Computed values

Ga₂AlN₃ (#8), (100) biaxial strain, ε = -3%
functional: DFT-PBE
me*: 0.22 m₀

In₂Ga₃AlN₆ (#8)
functional: revTPSS
me*: 0.11 m₀